Calculated properties

PBEsol run on Mg₇InCu₂Ga₂ (#24), far pair (remark: doubtful: the cell, or its vacuum, may be too small for this result) finished: energy of the pair relative to the two isolated defects = 0.087 eV
PET-MAD-S 1.6 (machine-learned potential) run on LiPb5Cd2Te8 (P1), far pair finished: energy of the pair relative to the two isolated defects = 0.160 eV
HISS run on Pd₉Te₁₆N₂ (#160), far pair (remark: doubtful: it includes the strain energy of another functional's geometry) finished: energy of the pair relative to the two isolated defects = -0.098 eV
BEEF-vdW run on V₉Zn₂Si₁₆ (#1), far pair (remark: doubtful: it includes the strain energy of another functional's geometry) finished: energy of the pair relative to the two isolated defects = 0.172 eV
HSE06 run on WAu₉Sn₂ (#146), far pair (remark: doubtful: it includes the strain energy of another functional's geometry) finished: energy of the pair relative to the two isolated defects = -0.567 eV
SOGGA11 run on V₇SiAl₄C₄ (#12), close pair (remark: doubtful: it includes the strain energy of another functional's geometry) finished: energy of the pair relative to the two isolated defects = -0.079 eV
BEEF-vdW run on Mg₉La₁₆Y₂ (#12), close pair (remark: doubtful: it includes the strain energy of another functional's geometry) finished: energy of the pair relative to the two isolated defects = -0.008 eV
MS-B86bl run on Sc₄B₇C (#65), close pair (remark: doubtful) finished: energy of the pair relative to the two isolated defects = 0.583 eV
HSE06 run on Ga7Al7O12F2 (R-3), far pair (remark: doubtful: it includes the strain energy of another functional's geometry) finished: energy of the pair relative to the two isolated defects = 0.245 eV
PBEsol run on In₂AlGa₅As₆Sb₂ (#156), middle pair finished: energy of the pair relative to the two isolated defects = -0.152 eV
SevenNet-l3i5 (machine-learned potential) run on Zr₁₀AlSn₅ (#5), middle pair finished: energy of the pair relative to the two isolated defects = 0.061 eV
HSE06 run on Cu₅Si₁₀Ge₂P₁₃ (#8), far pair (remark: doubtful: it includes the strain energy of another functional's geometry) finished: energy of the pair relative to the two isolated defects = -0.508 eV